Computed values

14H-silicon carbide, +1.6% [1-100] uniaxial strain, lateral dimensions fixed
functional: GFN1-xTB (tight binding)
CBM effective mass: 0.62 mₑ
expt.: unstrained SiC (α, P63mc): electron mass = 0.62 m_e (weighted average over directions)

Pt2SnS6, two-dimensional crystal
functional: DFT-PBE
remark: doubtful
CBM effective mass: 1.87 mₑ

MoSSe (space group Cm, No. 8), +0.5% (100) biaxial strain
functional: vdW-DF2
CBM effective mass: 0.74 mₑ

TlO4Cl (space group F-43m), +2.25% biaxial strain in the (110) plane, other dimensions held
functional: revPBE
CBM effective mass: 0.85 mₑ

Zn4HgS5 (space group I-4m2)
functional: DFT (LDA)
CBM effective mass: 0.15 mₑ

ordered WS1.5Se0.5 (space group P3m1, No. 156), under uniaxial strain of +1% in the [11-20] direction
functional: GLLB-SC
remark: doubtful
CBM effective mass: 0.52 mₑ

Sn2CdMgO6 (space group R3, No. 146), +2% (0001) biaxial strain
functional: DFT-PBE
CBM effective mass: 0.21 mₑ

SnGeSi2O8 (space group C2, No. 5), -2.4% (100) biaxial strain
functional: DFT-PBE
CBM effective mass: 0.61 mₑ

Mg2TiSiO6 (space group R3), -3% uniaxial strain along [1-100]
functional: DFT-PBE
CBM effective mass: 2.23 mₑ

ordered In0.25Al0.75N (space group Cm, No. 8), +3% [010] uniaxial strain, lateral dimensions fixed
functional: DFT-r2SCAN
CBM effective mass: 0.25 mₑ

AlNa3P2 (space group C2/c, No. 15), -4.5% (001) biaxial strain
functional: DFT (LDA)
CBM effective mass: 0.49 mₑ

ZrHfSiGeO8 (space group I-4m2, No. 119), +1.2% (001) biaxial strain
functional: DFT-r2SCAN
CBM effective mass: 1.93 mₑ